Calculated properties

## zinc-blende SiGe, nitrogen-on-silicon substitution, an ordered alloy, charge 0, spin 1/2, about Td symmetry, nucleus: Ge with 1 N at 2.13 Å and 3 Si at 2.44 Å, with the most spin, mean of 4 alike
hybrid DFT (HSE06) results
remark: the isotropic part lacks core polarization
principal ⁷³Ge hyperfine value (smallest in size): -34.0 MHz
principal ⁷³Ge hyperfine value (middle in size): -34.0 MHz
principal ⁷³Ge hyperfine value (largest in size): -44.8 MHz

## rutile GeO2 (P42/mnm), vacancy of Ge, charge -2, spin 1, about Ci symmetry, nucleus: Ge with 6 O at 1.85 to 1.90 Å, 1.9 Å from the atom with the most spin, mean of 2 alike
hybrid DFT (HSE06) results
remark: the isotropic part lacks core polarization
principal ⁷³Ge hyperfine value (smallest in size): 5.63 MHz
principal ⁷³Ge hyperfine value (middle in size): 5.87 MHz
principal ⁷³Ge hyperfine value (largest in size): 6.08 MHz

## germanium-I, divacancy, at the measured lattice, charge -2, spin 1, about C2h symmetry, nucleus: Ge with 3 Ge at 2.48 to 2.52 Å, with the most spin, mean of 4 alike
hybrid DFT (HSE06) results
remark: the ground state is unsure; probably depends on the cell's size; the isotropic part lacks core polarization
principal ⁷³Ge hyperfine value (smallest in size): -58.0 MHz
principal ⁷³Ge hyperfine value (middle in size): -58.5 MHz
principal ⁷³Ge hyperfine value (largest in size): -67.7 MHz

## quartz (silicon(IV) oxide) (P3221, #154), defect pair of a phosphorus-on-silicon substitution and a germanium-on-silicon substitution, charge 0, spin 1/2, about C1 symmetry, nucleus: Ge with 4 O at 1.78 to 2.12 Å, part of the defect and with the most spin
hybrid DFT (HSE06) results
remark: this charge is never the stable one; the isotropic part lacks core polarization
principal ⁷³Ge hyperfine value (smallest in size): -861 MHz
principal ⁷³Ge hyperfine value (middle in size): -863 MHz
principal ⁷³Ge hyperfine value (largest in size): -909 MHz

## bixbyite In2O3 (Ia-3), Ge on In's site next to N on O's site, charge +1, spin 1/2, on the In site with 6 O at a mean 2.18 Å, about C1 symmetry, nucleus: Ge with 5 O at 1.93 to 1.99 Å and 1 N at 1.96 Å, part of the defect, 1.96 Å from the atom with the most spin
hybrid DFT (HSE06) results
remark: this charge is never the stable one; the isotropic part lacks core polarization
principal ⁷³Ge hyperfine value (smallest in size): 18.8 MHz
principal ⁷³Ge hyperfine value (middle in size): 19.2 MHz
principal ⁷³Ge hyperfine value (largest in size): 20.1 MHz

## alpha-Al2O3 (R-3c), Ge on Al's site next to a vacancy of O, charge -2, spin 1/2, about C1 symmetry, nucleus: Ge with 2 O at 2.13 to 2.41 Å and 2 Al at 2.34 to 2.36 Å, part of the defect and with the most spin
hybrid DFT (HSE06) results
remark: the isotropic part lacks core polarization
principal ⁷³Ge hyperfine value (smallest in size): -392 MHz
principal ⁷³Ge hyperfine value (middle in size): -395 MHz
principal ⁷³Ge hyperfine value (largest in size): -476 MHz

## 4H-carborundum, defect pair of interstitial hydrogen and a germanium-on-silicon substitution, 4H polytype, charge 0, spin 1/2, on the quasi-cubic site of Si, about Cs symmetry, nucleus: Ge with 4 C at 1.95 to 1.96 Å, part of the defect, 2.5 Å from the atom with the most spin
hybrid DFT (HSE06) results
remark: this charge is never the stable one; the isotropic part lacks core polarization
principal ⁷³Ge hyperfine value (smallest in size): -5.57 MHz
principal ⁷³Ge hyperfine value (middle in size): -5.74 MHz
principal ⁷³Ge hyperfine value (largest in size): -6.88 MHz